{"compound": "K2HgPdF6", "space_group": "Fm-3m", "method": "DFT-r2SCAN", "calculated band gap [eV]": 0.84}
{"compound": "CrSeBr (chromium selenide bromide)", "space_group": "I41md", "method": "DFT-PBE", "net moment [μB/atom]": 1.00}
{"compound": "Mn9Be5Si13", "space_group": "I4mm", "system": "double counting: fixed, kelvin: 600", "method": "PBEsol+DMFT at 600 K with a fixed double counting, paramagnetic", "paramagnet's gap by DMFT [eV]": 0.0, "mass enhancement by DMFT": 1.3, "electronic heat capacity coefficient γ by DMFT, per formula unit [mJ/(mol K²)]": 28.4, "paramagnet's largest lasting local moment along one axis by DMFT [μB]": 0.2, "largest instantaneous local moment along one axis by DMFT [μB]": 1.74}
{"compound": "Tl2SnF6", "space_group": "P-3m1", "method": "r²SCAN+rVV10", "net moment [μB/atom]": 0.00}
{"compound": "L21 Ni2ZrIn", "method": "DFT-PBE", "bulk modulus [GPa]": 141}
{"compound": "PdCrO4", "space_group": "Cmmm", "method": "DFT-r2SCAN", "density [g/cm³]": 6.18, "cohesive energy [eV/atom]": 4.45}
{"compound": "Zr2MnCo4Al", "space_group": "I41/amd", "method": "DFT-PBE", "energy of formation [eV/atom]": -0.34}
{"compound": "MgCrO4", "space_group": "Cmcm", "method": "DFT-r2SCAN", "density [g/cm³]": 3.22, "energy above competing phases [meV/atom]": -82, "cohesive energy [eV/atom]": 5.04}
{"compound": "Cs2PbCrCl6", "space_group": "I4/m", "method": "r²SCAN+rVV10", "remark": "the magnetic order is undecided", "largest atomic moment [μB]": 3.41, "magnetisation [T]": 0.00, "lead of parallel spins over the best other order [meV per magnetic atom]": -1}
{"compound": "Cs3Li3As2", "space_group": "R-3m", "method": "r²SCAN+rVV10", "volume [Å³/atom]": 33.3}
{"compound": "CuNi(TeO3)2", "space_group": "P21/c", "method": "DFT-r2SCAN", "largest atomic moment [μB]": 1.62, "magnetisation [T]": 0.00, "lead of parallel spins over the best other order [meV per magnetic atom]": -18}
{"compound": "LiIrB", "space_group": "P63/mmc", "system": "no spin", "method": "DFT-r2SCAN", "density [g/cm³]": 8.42, "cohesive energy [eV/atom]": 5.21, "states at Fermi level [per eV per atom]": 0.18}
{"compound": "La2Au3Ga5", "space_group": "P4mm", "method": "DFT-r2SCAN", "volume [Å³/atom]": 20.7}
{"compound": "Ca3P3N7", "space_group": "C2221", "method": "DFT-r2SCAN", "calculated least direct gap [eV]": 3.48}
{"compound": "SrMg2Cu3As3", "space_group": "P4/nmm", "method": "DFT-HSE06", "density [g/cm³]": 5.49, "energy above competing phases [meV/atom]": 69}
{"compound": "PdGeS", "space_group": "Cc", "method": "DFT-HSE06", "calculated least direct gap [eV]": 1.41}